Simulation summary

According to r²SCAN ΔSCF, the nearest metal to an H on metal at an O vacancy holding two H (charge 0) in amorphous indium-gallium oxide (1:5 In:Ga) (remark: not checked against measurements; a learned potential made the glass; some sites include a lasting rearrangement of the glass) has an average Ga 2p binding energy shift for 16 sites occupied by Ga, with respect to the Ga average in the defect-free film of -0.27 eV, a ΔEB(Ga 2p) relative to the Ga average in the defect-free film (minimum of 16 Ga sites) of -0.85 eV, a Ga 2p chemical shift with respect to the average Ga 2p binding energy in the defect-free film, highest of 16 sites where that atom is gallium of 0.27 eV, an intersite spread in the chemical shift of the Ga 2p photoelectron binding energy (1σ, restricted to the 16 sites where that atom is Ga) of 0.34 eV, a Ga 2p XPS binding energy shift from the gallium average of the defect-free film, mean of the 5 sites coordinated to 3 O and 1 H of -0.15 eV and a Ga 2p XPS binding energy shift from the gallium average of the defect-free film, mean of the 10 sites coordinated to 4 O and 1 H of -0.32 eV.
According to HSE06 ΔSCF, a Ga atom (bonded to 4 N at 1.88 to 2.34 Å; 2.0 Å from the defect's centre; 0.9 Å into the GaN from the interface at the N face (000-1) of GaN) at interstitial H (charge +1; 2.8 Å into the GaN from the interface at the N face (000-1) of GaN) in a stack of Al0.25Ga0.75N grown pseudomorphically on GaN(0001) (remark: atoms' shifts narrowly missed their lab check; one small model of the interface; the alloy is an ordered stand-in) has a defect-induced shift in the Ga 2p binding energy of the same atom of 1.13 eV.
At the r²SCAN ΔSCF level, a Ga atom (neighbours O at 1.85, 1.86, 1.89 and 1.93 Å; nearest metal Ga at 2.87 Å; 2.38 Å from the defect) at interstitial H (charge +1; as a hydroxyl; nearest metals Ga at 2.4 Å, Ga at 2.6 Å, In at 2.6 Å, Zn at 2.8 Å and In at 3.3 Å) in amorphous In-Ga-Zn oxide (In:Ga:Zn = 1:4:1) (remark: not checked against measurements; a learned potential made the glass; includes a lasting rearrangement of the glass; without the cell's charged background, about 0.2 eV higher per unit of positive charge) shows a Ga 2p XPS binding energy shift vs. the mean over Ga atoms in the defect-free film of 0.37 eV.